According to PBEsol + non-self-consistent spin-orbit coupling on rescaled r²SCAN geometries, AsTa in I4₁md (remark: not checked against measurements) has a bulk Sharvin conductance per unit area in the [11-1] direction at 300 K of 0.0232 ×10¹⁵ S/m².

At the r²SCAN level, Ir in Fm-3m (remark: not checked against measurements) shows a bulk Sharvin conductance per unit area in the [1-10] direction at 300 K of 2.01 ×10¹⁵ S/m².

At the PBEsol on rescaled r²SCAN geometries level, RhAl in Pm-3m (remark: not checked against measurements) shows a bulk Sharvin conductance per unit area in the [1-21] direction at 300 K of 0.437 ×10¹⁵ S/m².

According to PBEsol on rescaled r²SCAN geometries, CoSi in P213 (remark: not checked against measurements) has a bulk Sharvin conductance per unit area in the [001] direction at 300 K of 0.0757 ×10¹⁵ S/m².

According to PBEsol + non-self-consistent spin-orbit coupling on rescaled r²SCAN geometries, AlRu in Pm-3m (remark: not checked against measurements) has a bulk Sharvin conductance per unit area in the [111] direction at 300 K of 1.36 ×10¹⁵ S/m².

According to r²SCAN, RhSi in Pnma (remark: not checked against measurements) has a bulk Sharvin conductance per unit area in the [001] direction at 300 K of 0.239 ×10¹⁵ S/m².

According to r²SCAN, AlNi in Pm-3m (remark: not checked against measurements) has a bulk Sharvin conductance per unit area in the [011] direction at 300 K of 1.03 ×10¹⁵ S/m².

At the r²SCAN level, NTi in Fm-3m (remark: not checked against measurements) shows a bulk Sharvin conductance per unit area in the [001] direction at 300 K of 1.13 ×10¹⁵ S/m².